At the r²SCAN level, AuInGa [P4/nmm] shows a formation energy of -0.25 eV per atom.